Simulation summary

1. magnesium acetylide, (110) film, roughly 14 Å in thickness, outermost C sites occupied by Ge: HSE06 ionization potential 5.86 eV